First-principles data

compound	space group	functional	index of refraction at 589 nm for light polarized perpendicular to the c-axis	real part of the refractive index for E ∥ c at 589 nm
MnGe3Br8	R-3m	r2SCAN+U+rVV10 shifted to the HSE06 gap	2.49	2.36